Computed values

1. Li2NiO2 (space group P-3m1), (0001) surface, 14.8 Å film: WC (remark: doubtful: it includes the strain energy of another functional's geometry) surface energy 0.38 J/m²
2. (101)-oriented tetragonal Fe<sub>5</sub>Pt<sub>4</sub>Pd surface (space group P4/mmm), film thickness 10.6 Å: DFT-LDA (remark: doubtful: it includes the strain energy of another functional's geometry) surface energy 2.89 J/m²
3. (001)-oriented orthorhombic La<sub>3</sub>GeS<sub>2</sub> surface (space group Immm), film thickness 12.5 Å: r2SCAN meta-GGA surface energy 0.86 J/m²
4. Mn3N (space group P-6m2), (11-20) surface, 5.1 Å film: r2SCAN meta-GGA (remark: doubtful) surface energy 1.24 J/m²